Within r2SCAN+U, cubic BiMn6O8(PO4) (F-43m) is found to have a Vzz at the Bi nucleus of 0.00 ×10²¹ V/m², a Vzz at the Mn nucleus of 5.45 ×10²¹ V/m², a Mn quadrupolar asymmetry parameter ηQ of 0.07, a magnitude of the Mn quadrupole coupling constant of 43.5 MHz, a frequency of the uppermost Mn NQR line of 13.0 MHz and a Vzz at the P nucleus of 0.00 ×10²¹ V/m². monoclinic Sr4WN4Cl2 (P21/m) was studied in DFT-r2SCAN, where its Vzz at the W nucleus equals -11.9 ×10²¹ V/m² and its W quadrupolar asymmetry parameter ηQ equals 0.39. tetragonal Cs2PaSeI5 (I4mm) was studied in r2SCAN+rVV10, where its Vzz at the Se nucleus equals -12.2 ×10²¹ V/m² and its Se quadrupolar asymmetry parameter ηQ equals 0.00. Within r2SCAN+U+rVV10, monoclinic RbInCrCl6 (C2) is found to have a Vzz at the Rb nucleus of -2.85 ×10²¹ V/m², a Rb quadrupolar asymmetry parameter ηQ of 0.02, a magnitude of the Rb quadrupole coupling constant of 9.19 MHz, a frequency of the uppermost Rb NQR line of 4.60 MHz, a Vzz at the In nucleus of 4.02 ×10²¹ V/m² and an In quadrupolar asymmetry parameter ηQ of 0.81. monoclinic Pb2Np3S8 (C2/m) was studied in r2SCAN+rVV10, where its Vzz at the Pb nucleus equals 9.34 ×10²¹ V/m² and its Pb quadrupolar asymmetry parameter ηQ equals 0.62. rhombohedral Tl4SrCl6 (R-3c) was studied in r2SCAN+rVV10, where its Vzz at the Sr nucleus equals -0.087 ×10²¹ V/m², its Sr quadrupolar asymmetry parameter ηQ equals 0.00, its magnitude of the Sr quadrupole coupling constant equals 0.642 MHz, its frequency of the uppermost Sr NQR line equals 0.107 MHz, its Vzz at the Cl nucleus equals 1.43 ×10²¹ V/m² and its Cl quadrupolar asymmetry parameter ηQ equals 0.59. Within DFT-r2SCAN, cubic CsNbN2 (Fd-3m) is found to have a Vzz at the Cs nucleus of 0.00 ×10²¹ V/m², a Vzz at the Nb nucleus of 0.00 ×10²¹ V/m², a Vzz at the N nucleus of -2.24 ×10²¹ V/m², a N quadrupolar asymmetry parameter ηQ of 0.00, a magnitude of the N quadrupole coupling constant of 1.11 MHz and a frequency of the uppermost N NQR line of 0.830 MHz. tetragonal NbSe4 (P4/mcc) was studied in DFT-r2SCAN, where its Vzz at the Nb nucleus equals -2.37 ×10²¹ V/m², its Nb quadrupolar asymmetry parameter ηQ equals 0.00, its magnitude of the Nb quadrupole coupling constant equals 18.3 MHz, its frequency of the uppermost Nb NQR line equals 3.06 MHz, its Vzz at the Se nucleus equals 38.0 ×10²¹ V/m² and its Se quadrupolar asymmetry parameter ηQ equals 0.14. Within DFT-r2SCAN, monoclinic Y3Ga4Si2 (C2/m) is found to have a Vzz at the Si nucleus of -1.35 ×10²¹ V/m² and a Si quadrupolar asymmetry parameter ηQ of 0.37. cubic AgBi5Te8 (F-43m) was studied in r2SCAN+rVV10, where its Vzz at the Ag nucleus equals 0.00 ×10²¹ V/m². orthorhombic YVCo2Sb2 (Pmn21) was studied in DFT-r2SCAN, where its Vzz at the Y nucleus equals -2.62 ×10²¹ V/m², its Y quadrupolar asymmetry parameter ηQ equals 0.34, its Vzz at the V nucleus equals -1.25 ×10²¹ V/m², its V quadrupolar asymmetry parameter ηQ equals 0.31, its magnitude of the V quadrupole coupling constant equals 1.57 MHz and its frequency of the uppermost V NQR line equals 0.333 MHz. Within DFT-r2SCAN, monoclinic ordered Hf0.5Ti0.5Si (P21/m) is found to have a Vzz at the Hf nucleus of -4.26 ×10²¹ V/m², a Hf quadrupolar asymmetry parameter ηQ of 0.60, a magnitude of the Hf quadrupole coupling constant of 347 MHz, a frequency of the uppermost Hf NQR line of 71.6 MHz, a Vzz at the Ti nucleus of -0.49 ×10²¹ V/m² and a Ti quadrupolar asymmetry parameter ηQ of 0.67.